Computed values

PbS, sheet; rev-vdW-DF2; CBM depth below vacuum 2.82 eV